Computed values

Q: What does r2SCAN+rVV10 with HSE06 band edges give for 1L-GaSe in contact with Tl (0001) (remark: this method failed a lab check: a barrier's change between two contacts, against spectra)?
A: The electron barrier is 0.447 eV and the hole barrier is 2.54 eV.

Task: estimate the r2SCAN with HSE06 band edges result for Rh on top of InP (001) (remark: this method failed a lab check: a barrier's change between two contacts on one III–V crystal; this method failed a lab check: a barrier's change between two nitrides or other such compounds on Si or Ge).
Answer: electron barrier 0.413 eV and hole barrier 0.923 eV
Experiment gives Rh on InP a Schottky barrier for holes of 0.82 eV (p-type, in hydrogen atmosphere).

Task: estimate the r2SCAN+rVV10 with HSE06 band edges result for a trigonal Sc2C (01-11) contact on δ-ZnCl2 (010) (remark: this method failed a lab check: a barrier's change between two metals on one substrate).
Answer: electron barrier 1.09 eV and hole barrier 4.48 eV

Task: estimate the r2SCAN+rVV10 with HSE06 band edges result for Fm-3m Co2FeGa(110) on P4mm BaTiO3(110) (remark: this method failed a lab check: a barrier's change between two metals on one substrate).
Answer: electron barrier 0.0921 eV and hole barrier 3.19 eV